Computed values

HfTiTe₄ (Imma), (110) surface plane, 8.3 Å slab; hybrid DFT (HSE06) (remark: doubtful); computed energy gap: 0.33 eV
Cu₃Ag₂Zn (Cmmm); MACE-MPA-0 (machine-learned potential); mean atomic volume: 14.4 Å^3/atom
Pb₄Sn₄S₂TeSe₅ (Pm); vdW-DF3-opt1; ΔEf: -0.51 eV/atom
Ru2Pt3 (R-3m); HSEsol; density of states within about 0.2 eV of the Fermi energy: 0.833 states/eV per atom
PtNi₂Ge₄ (R-3m); DFT (r2SCAN); density of states within about 0.2 eV of the Fermi energy: 0.315 states/eV per atom
UNi2P2 (I4/mmm), (100) surface, 3.7 Å film; DFT (LDA); work function: 4.81 eV
Mg₅LaAg₄ (P4/mmm), (110) surface plane, 9.3 Å slab; r2SCAN+D3(BJ)+SOC; density of states within about 0.2 eV of the Fermi energy: 0.485 states/eV per atom
Cr3Se8 (R-3), neutral Se-on-Cr antisite, 33-atom cell; hybrid DFT (HSE06); cell spin magnetic moment: 20.17 Bohr magnetons; largest atomic spin magnetic moment: 3.043 Bohr magnetons
W2MoN3 (P-6m2), neutral N interstitial, 24-atom cell; vdW-DF; density of states within about 0.4 eV of the Fermi energy: 0.404 states/eV per atom
Li₂BaSiSSe₃ (Cm), Sb_Se (site 1 of 2), 1 in every 12 substituted; MACE-MPA-0 (machine-learned potential); substitutional energy: 2.44 eV
Ti₂GaC (R3m), (11-20) surface plane, 4.6 Å slab; optB88-vdW (remark: doubtful: it includes the strain energy of another functional's geometry); specific surface energy: 2.48 J/m^2
CoCu₃Al₄ (P4/mmm), (110) surface plane, 4.1 Å slab; hybrid DFT (HSE06); computed energy gap: 0.00 eV
Zr₄ZnIn (C2/m); DFT-PBEsol; θD from elastic constants: 293.2 K
CrRuIr₆ (P4/mmm); DFT-PBEsol; density of states within about 0.4 eV of the Fermi energy: 0.941 states/eV per atom; DOS spin polarization near EF: 3.53 %; largest atomic spin magnetic moment: 1.208 Bohr magnetons
Nb5Ru6Pd (Immm); HSEsol; computed energy gap: 0.00 eV
Zr₃TaN₂ (Cmcm), Vac_N× (next to 1 Ta and 5 Zr), 24 atoms/cell; hybrid DFT (HSE06); density of states within about 0.4 eV of the Fermi energy: 0.387 states/eV per atom